Compound, System, Method, Remark, Result
non-crystalline InGaZnO4, "O atom (bonded to 1 In, 1 Ga and 1 Zn; 3.39 Å from the defect) at interstitial H (charge -1; as a hydroxyl; nearest metals In at 2.6 Å, Zn at 2.6 Å, Ga at 2.7 Å, In at 2.7 Å and In at 2.7 Å)", DFT-r2SCAN, "not checked against measurements; a learned potential made the glass; metals trap two of the electrons, and in HSE06 such forms are almost never as stable as charge +1; without the cell's charged background, about 0.2 eV higher per unit of positive charge; with the core hole its sign may differ", O 1s BE shift (initial state only) vs. mean O BE of the defect-free film 0.06 eV; defect-induced initial-state shift in the O 1s binding energy of the same atom -0.12 eV
amorphous In2O3, "O atom (bonded to 4 In; 3.62 Å from the defect) at interstitial H (charge -1; as a hydroxyl; nearest metals In at 2.7 Å, In at 2.9 Å, In at 2.9 Å, In at 3.0 Å and In at 3.2 Å)", DFT-r2SCAN, "not checked against measurements; a learned potential made the glass; the structure isn't a minimum in HSE06; it may ionize in a larger cell; metals trap two of the electrons, and in HSE06 such forms are almost never as stable as charge +1; includes a lasting rearrangement of the glass; without the cell's charged background, about 0.2 eV higher per unit of positive charge; with the core hole its sign may differ", O 1s BE shift (initial state only) vs. mean O BE of the defect-free film -0.23 eV; defect-induced initial-state shift in the O 1s binding energy of the same atom -0.15 eV
a-Ga-Zn-O (cation ratio Ga:Zn = 1:5), "O atom (bonded to 1 Ga and 2 Zn; 3.39 Å from the defect) at interstitial H (charge -1; as H on metal; nearest metals Ga at 1.6 Å, Zn at 2.0 Å, Zn at 2.8 Å, Zn at 2.9 Å and Zn at 3.1 Å)", DFT-r2SCAN, "not checked against measurements; a learned potential made the glass; usually not the lowest form at this charge; includes a lasting rearrangement of the glass; without the cell's charged background, about 0.2 eV higher per unit of positive charge; with the core hole its sign may differ", O 1s BE shift (initial state only) vs. mean O BE of the defect-free film -0.33 eV; defect-induced initial-state shift in the O 1s binding energy of the same atom -0.06 eV
non-crystalline Ga2O3, "O atom (of a hydroxyl; neighbours Ga at 1.90 Å (which has 4 O), Ga at 1.91 Å (5 O); H at 1.014 Å; 1.01 Å from the defect) at an O vacancy holding two H (charge +2; as one H on metal and a hydroxyl; the missing O was bonded to 4 Ga; nearest metals Ga at 1.8 Å, Ga at 2.1 Å, Ga at 2.2 Å, Ga at 2.4 Å and Ga at 3.3 Å)", DFT-r2SCAN, "not checked against measurements; a learned potential made the glass; without the cell's charged background, about 0.2 eV higher per unit of positive charge; with the core hole its sign may differ", O 1s BE shift (initial state only) vs. mean O BE of the defect-free film 1.18 eV; defect-induced initial-state shift in the O 1s binding energy of the same atom 1.38 eV
amorphous indium gallium zinc oxide with an atomic ratio of In:Ga:Zn = 1:3:6, "O atom (bonded to 1 Ga and 3 Zn; 3.01 Å from the defect) at interstitial H (charge -1; as H on metal; nearest metals Zn at 1.6 Å, Zn at 1.7 Å, Zn at 2.7 Å, Zn at 3.0 Å and Zn at 3.0 Å)", DFT-r2SCAN, "not checked against measurements; a learned potential made the glass; usually not the lowest form at this charge; without the cell's charged background, about 0.2 eV higher per unit of positive charge; with the core hole its sign may differ", O 1s BE shift (initial state only) vs. mean O BE of the defect-free film 0.17 eV; defect-induced initial-state shift in the O 1s binding energy of the same atom 0.02 eV
a-Ga-Zn-O (cation ratio Ga:Zn = 1:2), "O atom (bonded to 1 Ga and 3 Zn; 3.01 Å from the defect) at interstitial H (charge -1; as a hydroxyl; nearest metals Zn at 2.5 Å, Zn at 2.7 Å, Zn at 2.8 Å, Ga at 2.9 Å and Ga at 3.0 Å)", DFT-r2SCAN, "not checked against measurements; a learned potential made the glass; it may ionize in a larger cell; metals trap two of the electrons, and in HSE06 such forms are almost never as stable as charge +1; without the cell's charged background, about 0.2 eV higher per unit of positive charge; with the core hole its sign may differ", O 1s BE shift (initial state only) vs. mean O BE of the defect-free film -0.50 eV; defect-induced initial-state shift in the O 1s binding energy of the same atom -0.06 eV
amorphous In-Ga-Zn oxide (In:Ga:Zn = 2:1:1), "O atom (bonded to 2 In, 1 Ga and 1 Zn; 3.36 Å from the defect) at interstitial H (charge -1; as H on metal; nearest metals In at 1.8 Å, In at 2.3 Å, Zn at 2.4 Å, Zn at 3.0 Å and Zn at 3.1 Å)", DFT-r2SCAN, "not checked against measurements; a learned potential made the glass; usually not the lowest form at this charge; without the cell's charged background, about 0.2 eV higher per unit of positive charge; with the core hole its sign may differ", O 1s BE shift (initial state only) vs. mean O BE of the defect-free film 0.55 eV; defect-induced initial-state shift in the O 1s binding energy of the same atom -0.22 eV
a-In-Ga-O (cation ratio In:Ga = 1:1), "O atom (neighbours Ga at 1.88 Å (which has 5 O), Ga at 2.02 Å (5 O), In at 2.20 Å (6 O), In at 2.23 Å (5 O)), quenched structure 2, no defects", DFT-r2SCAN, not checked against measurements; a learned potential made the glass, O 1s BE shift (initial state only) vs. mean O BE of the defect-free film 0.17 eV
amorphous indium gallium zinc oxide with an atomic ratio of In:Ga:Zn = 5:1:6, "O atom (bonded to 2 In and 2 Zn; 2.63 Å from the defect) at interstitial H (charge -1; as H on metal; nearest metals Zn at 1.9 Å, In at 2.0 Å, In at 2.2 Å, Zn at 3.2 Å and Ga at 3.3 Å)", DFT-r2SCAN, "not checked against measurements; a learned potential made the glass; usually not the lowest form at this charge; without the cell's charged background, about 0.2 eV higher per unit of positive charge; with the core hole its sign may differ", O 1s BE shift (initial state only) vs. mean O BE of the defect-free film 0.04 eV; defect-induced initial-state shift in the O 1s binding energy of the same atom -0.31 eV
amorphous indium gallium zinc oxide with an atomic ratio of In:Ga:Zn = 1:3:2, "O atom (bonded to 2 Ga and 1 Zn; 3.19 Å from the defect) at interstitial H (charge -1; as a hydroxyl; nearest metals Zn at 2.4 Å, In at 2.7 Å, Ga at 2.7 Å, Zn at 2.7 Å and In at 2.8 Å)", DFT-r2SCAN, "not checked against measurements; a learned potential made the glass; metals trap two of the electrons, and in HSE06 such forms are almost never as stable as charge +1; includes a lasting rearrangement of the glass; without the cell's charged background, about 0.2 eV higher per unit of positive charge; with the core hole its sign may differ", O 1s BE shift (initial state only) vs. mean O BE of the defect-free film -0.40 eV; defect-induced initial-state shift in the O 1s binding energy of the same atom -0.13 eV